ordered BaTi₀.₅Zr₀.₅O₃ (P4/mmm)
functional: r²SCAN
volume: 13.8 Å³ per atom

Al2PSb (R3m)
functional: GGA-PBE
hole effective mass (harmonic mean over directions): 0.222 m₀

V4CN3 (Pm-3m), -3.6% uniaxial strain along [001]
functional: r²SCAN
ρ_calc: 6.277 g/cm³
average nearest-neighbor distance: 1.984 Å
shortest V nearest-neighbour distance: 1.984 Å
longest V–X distance (X = first-shell neighbor): 2.073 Å
average Poisson strain: 0.751 %

Pt-Sn compound Pt₂Sn₃ (P6₃/mmc)
functional: GGA-PBE
DOS within ~0.2 eV of E_F: 0.359 states/eV per atom

α-magnesium antimonide, +0.5% (112̄0) biaxial strain
functional: MS2
calculated band-gap energy: 0.26 eV
measured: unstrained Mg3Sb2 (α, P-3m1): band gap 0.82 eV (298 K)

manganese tungstate (MnWO₄) (P2/c), antiferromagnetic order between adjacent (100) planes
functional: PBE+U
net spin moment: 0.00 μ_B/atom

YAgSi (yttrium silver silicide) (P6̄2m)
functional: GGA-PBEsol
unit-cell edge length a: 6.940 Å
c-axis lattice parameter: 4.157 Å
ρ_calc: 6.460 g/cm³
average nearest-neighbor distance: 2.745 Å

Co-Pt-Pd-Ni compound Co₃PtPd₈Ni₄ (R3m), 4 GPa
functional: GGA-PBEsol
volumetric strain: -1.761 %

ordered TiTa₀.₅Nb₀.₅Co₄ (R3m), +4.5% strain along the [112̄0] axis, no transverse cell relaxation
functional: GGA-PBEsol
average nearest-neighbor distance: 2.445 Å
shortest Co nearest-neighbour distance: 2.324 Å
longest Co–X distance (X = first-shell neighbor): 2.915 Å

CdZnNb2S7 (C2), -1.5% biaxial strain in the (001) plane
functional: GGA-PBEsol
volume: 22.8 Å³ per atom

CeCu3GaAl (P2/m)
functional: PET-OMat-S (machine-learned potential)
VRH shear modulus G: 55.47 GPa
E_Hill: 139.3 GPa

SnSi₅Ge₆ (Pmm2), +1.5% uniaxial strain parallel to [010]
functional: SevenNet-0 (machine-learned potential)
strain energy E_s: 1.008 meV/atom
applied uniaxial stress (σ > 0 for tension): 0.911 GPa

ScInSiGeO₇ (P1)
functional: PBE0
calculated band-gap energy: 5.89 eV

PdPt₂Te₃ (palladium platinum telluride) (Cmc2₁), -2% (001) biaxial strain
functional: GGA-PBE
longest Pd–X distance (X = first-shell neighbor): 2.914 Å
(001) out-of-plane strain: 2.406 %

ZrNbN₂ (zirconium niobium nitride) (P6̄m2), +1.5% (0001) biaxial strain
functional: GGA-PBE
remark: without LO-TO splitting
maximum zone-center phonon frequency (no LO-TO splitting): 616 cm-1

ordered In₀.₅Ga₀.₅S₀.₅Se₀.₅ (P6̄m2), +0.75% (0001) biaxial strain
functional: PET-OMAD-S+D3(BJ) (machine-learned potential)
remark: without LO-TO splitting
maximum zone-center phonon frequency (no LO-TO splitting): 319 cm-1

monoclinic Li₂MnO₃, -0.75% uniaxial strain parallel to [100]
functional: MACE-MPA-0 (machine-learned potential)
remark: not the ground state
strain energy E_s: 0.367 meV/atom
applied uniaxial stress (σ > 0 for tension): -1.806 GPa

In3PAsSb (Imm2)
functional: r²SCAN+D3(BJ)
VRH shear modulus G: 27.52 GPa
E_Hill: 71.24 GPa
Poisson's ratio (Hill): 0.294
calculated Vickers hardness (empirical relation): 4.156 GPa
longitudinal acoustic velocity (polycrystalline average): 4.173 km s⁻¹

CdSnMgO₃ (cadmium tin magnesium oxide) (P4mm)
functional: PBE+D3(BJ)
effective mass of electrons: 0.39 m₀

In₂Ga₃AlN₆ (indium gallium aluminum nitride) (Cm)
functional: MACE-MPA-0 (machine-learned potential)
B_0: 146 GPa

Co-Cu-Sn compound CoCuSn₂ (Pmn2₁)
functional: PET-OMat-S (machine-learned potential)
remark: without LO-TO splitting
maximum zone-center phonon frequency (no LO-TO splitting): 217 cm-1

In3GaSe4 (P3m1), -3% biaxial strain in the (0001) plane
functional: PBE+D3(BJ)
softest optical mode frequency at q = 0 (negative if unstable): 19.12 cm-1

YAl₂N₃ (yttrium aluminum nitride) (P3̄m1), fixed InAl₂N₃ cell
functional: PBE+D3(BJ)
calculated band-gap energy: 0.31 eV

TiTaC₂ (titanium tantalum carbide) (Pmmn), +0.8% uniaxial strain parallel to [100]
functional: GGA-PBEsol
DOS within ~0.2 eV of E_F: 0.298 states/eV per atom
strain energy E_s: 1.116 meV/atom
applied uniaxial stress (σ > 0 for tension): 4.197 GPa

AgLiZnS₂ (silver lithium zinc sulfide) (I4̄m2)
functional: WC
heat of formation: -0.47 eV per atom

ordered Mg₀.₅Zn₀.₅Sc₂O₄ (F4̄3m), -2.4% uniaxial strain parallel to [001]
functional: PBE0
calculated band-gap energy: 6.10 eV

ordered In₀.₅Ga₀.₅Te (P3m1)
functional: HSE03
calculated direct band gap: 0.573 eV

K-La-Bi compound KLaBi (I4/mmm), [001], [100] shear strain component = +4.5%
functional: PET-OMAD-S (machine-learned potential)
strain energy E_s: 1.963 meV/atom
shearing stress: 0.348 GPa

Cd₄As₂Se (P6̄m2)
functional: r²SCAN
remark: doubtful
average nearest-neighbor distance: 2.587 Å

SrCoOS (Pmmm)
functional: GGA-PBE
volume: 18.4 Å³ per atom

Sr2TiSnO6 (I4/m), at 4 GPa
functional: GGA-PBE
volumetric strain: -2.459 %

PdSnSe (palladium tin selenide) (P2₁3)
functional: MACE-MPA-0 (machine-learned potential)
heat of formation: -0.48 eV per atom